Calculated properties

hexagonal CaMg3(10-11) surface (P6_3/mmc), slab thickness = 3.9 Å
functional: MS-PBEl
remark: doubtful
mean density of states in a window of roughly ±0.2 eV centred on E_F: 0.656 states/eV per atom

tetragonal MnCo4Al5 (P4/mmm)
functional: r²SCAN
remark: doubtful
mean density of states in a window of roughly ±0.2 eV centred on E_F: 0.337 states/eV per atom
spin polarisation in the vicinity of the Fermi level: 5.88 %
modulus of rigidity (Hill average): 105.7 GPa
polycrystalline Young's modulus (Hill): 257.4 GPa
stiffness matrix element C11: 230.0 GPa
stiffness matrix element C12: 111.7 GPa

monoclinic Cu7Al3(100) surface (C2/m), slab thickness = 12.8 Å
functional: TASK
mean density of states in a window of roughly ±0.2 eV centred on E_F: 0.313 states/eV per atom

monoclinic PtNiZn3(001) surface (C2/c), slab thickness = 8.6 Å
functional: HSE12s+SOC
mean density of states in a window of roughly ±0.2 eV centred on E_F: 0.301 states/eV per atom

tetragonal LaRu2SiAs(100) surface (I4mm), slab thickness = 8.4 Å
functional: GGA-PBEsol
mean density of states in a window of roughly ±0.2 eV centred on E_F: 0.539 states/eV per atom

Hf5Te4 (I4/m), (110) surface, 7.5 Å film
functional: GGA-PBEsol
mean density of states in a window of roughly ±0.2 eV centred on E_F: 0.378 states/eV per atom

tetragonal IrRh2Pt(110) surface (P4/mmm), slab thickness = 5.7 Å
functional: GGA-PBEsol
mean density of states in a window of roughly ±0.2 eV centred on E_F: 1.436 states/eV per atom

tetragonal Ta4In (I4/m)
functional: HSE
mean density of states in a window of roughly ±0.2 eV centred on E_F: 0.358 states/eV per atom

cubic AgInBi(110) surface (F-43m), slab thickness = 9.6 Å
functional: HSE03
remark: doubtful
mean density of states in a window of roughly ±0.2 eV centred on E_F: 0.494 states/eV per atom

rhombohedral Pb2TaRuO6 (R-3)
functional: r²SCAN+rVV10
mean density of states in a window of roughly ±0.2 eV centred on E_F: 0.333 states/eV per atom
spin polarisation in the vicinity of the Fermi level: -99.90 %
largest on-site spin moment: 0.680 μ_B

monoclinic Hf2PtAu(010) surface (P2_1/m), slab thickness = 8.7 Å
functional: GGA-PBEsol
mean density of states in a window of roughly ±0.2 eV centred on E_F: 0.804 states/eV per atom

HfGaAl (P4/nmm), (001) surface, 14.0 Å film
functional: GGA-PBEsol
mean density of states in a window of roughly ±0.2 eV centred on E_F: 0.562 states/eV per atom